RuCoNi₂ in C2/m, No. 12, in the FeCoNi₂ lattice; DFT-LDA; average nearest-neighbor distance 2.410 angstrom; average Ru-site bond length (12 nearest neighbors) 2.438 angstrom
LaCeH₆ in R3̄m, No. 166, under biaxial strain of +1.5% in the (112̄0) plane; MACE-MPA-0 (machine-learned potential); total energy per atom referenced to zero strain 2.618 meV atom⁻¹; average of the two in-plane principal stresses (tension taken as positive) 2.634 GPa
VSeTe in R3m, No. 160; PBE+D3(BJ); net spin moment 0.27 μB per atom
wurtzite InP in P6₃mc, No. 186; SCAN; c33 140.5 GPa; c44 29.09 GPa; VRH Poisson's ratio 0.284; empirically estimated Vickers hardness 5.304 GPa; longitudinal wave velocity of the polycrystalline aggregate 4.946 km/s; transverse sound velocity v_t of the polycrystalline aggregate 2.716 km/s; vs experiment: InP (F-43m): microindentation hardness = 4.1 GPa, longitudinal speed of sound = 4.99 km/s, transverse speed of sound = 3.08 km/s; InP (zincblende, F-43m): Poisson's ratio = 0.369 (single crystal, 300 K, stress and transverse strain within {111} plane, from measured elastic constants, ultrasonic wave velocities)